Task: estimate the r2SCAN+rVV10 result for Fr2VTeSe2 (C2/m).
Answer: V–Se nearest-neighbor distance 2.27 Å, V–Te nearest-neighbor distance 2.51 Å and Fr–Se nearest-neighbor distance 3.67 Å

Task: estimate the r²SCAN result for the titanium platinum nitride Ti3PtN (Imma).
Answer: mean Bader basin volume V_Bader of Ti 9.6 Å³, mean Bader basin volume V_Bader of Pt 28.3 Å³ and mean Bader basin volume V_Bader of N 11.1 Å³

Q: What does r²SCAN give for the Y-Mg-Pd compound YMgPd (P-62m)?
A: The heat of formation is -0.69 eV per atom.

Task: estimate the r2SCAN+rVV10 shifted to the HSE06 gap result for the lithium protactinium selenide Li2PaSe3 (Immm).
Answer: static index of refraction (electronic only) 2.43, ε_inf 5.92, RI at 589 nm 2.61, birefringence Δn at long wavelengths 0.113, birefringence value (Δn) at λ = 589 nm 0.136 and energy at which direct absorption first reaches 1 per micrometre 2.06 eV

Task: estimate the r²SCAN result for the Fe-Ni-Pt compound Fe3Ni2Pt4 (C2/m).
Answer: average Bader charge of Fe 0.78 e, average Bader charge of Ni 0.22 e and average Bader charge of Pt -0.69 e

Q: What does HSE give for ordered LaTe0.25S0.75 (P6_3/mmc)?
A: The calculated band gap with SOC is 0.00 eV.

Q: What does r²SCAN give for the Y-Mg-Sn compound YMgSn3 (Pbcm)?
A: The average Bader charge of Y is 1.52 e, the average Bader charge of Mg is 1.47 e and the average Bader charge of Sn is -1.00 e.

Task: estimate the r2SCAN+rVV10 result for the sodium hafnium telluride NaHf2Te4 (P2/m).
Answer: heat of formation -1.01 eV per atom

Task: estimate the r²SCAN result for CaNi2GeSi (I4mm).
Answer: Ni quadrupolar coupling magnitude 0.754 MHz, maximum nickel nuclear quadrupole resonance (NQR) frequency 0.399 MHz, Vzz(Ge) 5.60 ×10²¹ V/m², Ge quadrupolar asymmetry parameter ηQ 0.00, Ge quadrupolar coupling magnitude 26.5 MHz and maximum germanium nuclear quadrupole resonance (NQR) frequency 4.42 MHz

Task: estimate the r²SCAN result for Sc5CS4 (I4/mmm).
Answer: resistivity × MFP, worst axis 30.7 ×10⁻¹⁶ Ω m²

Q: What does r2SCAN+rVV10 give for C28H12F4N4O2S2 (P-1)?
A: The elastic stiffness C24 is -0.4 GPa, the elastic stiffness C25 is 0.4 GPa, the elastic stiffness C26 is -3.0 GPa, the elastic stiffness C34 is 4.0 GPa, the elastic stiffness C35 is 9.3 GPa and the elastic stiffness C36 is 1.9 GPa.

Q: What does r2SCAN+U give for the magnesium iron niobium oxide Mg2FeNb2O8 (C2/c)?
A: The effective density of states in the valence band at 300 K is 7.8e+20 cm^-3, the valence-band separation Ev1 − Ev2 within the VBM spin channel is 0.00 eV and the energy separation between the spin-up and spin-down valence-band maxima is 1.19 eV.